First-principles data

Within RPBE//rev-vdW-DF2, the reaction TiNI* + H* → TiN* + HI* on N/Ti-terminated TiN(100) (remark: no saddle, and the path may rise further; the top lies below the separated reactants or products) is found to have a ΔE_max of the proposed path vs. separately adsorbed reactants of 2.18 eV. Al–H bond scission of AlH* to Al* + H* over Ir(111) was studied in rev-vdW-DF2 (remark: this method puts whole depositions too far uphill), where its ΔE of reaction with adsorbates at infinite separation equals -0.03 eV. La in place of Hf at the 180° domain wall on (010) in polar orthorhombic (Pca21) Hf0.5Zr0.5O2 (with the tetragonal pattern reversed and the polar layers in register, which is locally Pbca, cations ordered in planes that alternate along c, charge -1, defect at (0, 0, 0) of the non-polar parent's cell, one defect per 53 Å² of wall, wall moving with oxygen crossing the cation plane) was studied in HSE06 on r2SCAN+rVV10 geometries (remark: not checked against measurements), where its DW migration barrier, defect-free, same wall area equals 0.849 eV. Within DFT-r2SCAN, substitutional P on Ru sites at the Σ3 (111)[1-10] STGB in CsCl-structured RuAl (solute coverage of 1.62 nm⁻²) is found to have a minimum P-Ru distance of 2.29 Å, a minimum P-Al distance of 2.50 Å, a Q_Bader of solute P of -1.16 e and a dilation normal to the GB plane relative to the clean GB of -0.01 Å. the reaction AlCpI* → Al(Cp)* + I* on Al/Rh-terminated RhAl(110) was studied in rev-vdW-DF2 (remark: the barrier may be far too high, as the path may not begin at the reactant's lowest pose), where its d(Al–I) at the transition state for the bond being cleaved equals 2.75 Å, its TS imaginary mode frequency with a frozen slab (absolute value) equals 27 1/cm, its net atomic Bader charges summed over the adsorbate in the transition state equals 0.52 e and its ZPE correction to the forward barrier equals 0.00 eV. Within optB88-vdW//rev-vdW-DF2, Ir(CO)* on Al/Ir-terminated IrAl(110) (remark: the same calculation in rev-vdW-DF2 missed its lab check) is found to have a formation energy ΔE_f with respect to solid iridium and gaseous CH4, H2O and H2 of 1.89 eV. Within rev-vdW-DF2, SiH3Cl* on Si-terminated CoSi2(111) (remark: this method missed its lab check on binding energies) is found to have an adsorption free energy in the harmonic approximation at 200 °C and 10 Pa of 0.79 eV, an adsorption free energy in the harmonic approximation at 300 °C and 10 Pa of 1.00 eV and an adsorption free energy in the harmonic approximation at 400 °C and 10 Pa of 1.21 eV. Within rev-vdW-DF2, CH2CHCC adsorbed on Al-terminated Al3Ta(110) is found to have a net Bader charge of the adsorbate of -2.91 e, a ΔΦ (after minus before adsorption) at one adsorbate per 1.4 nm² of 0.12 eV and a highest adsorbate normal-mode frequency (harmonic approximation) of 2956 1/cm.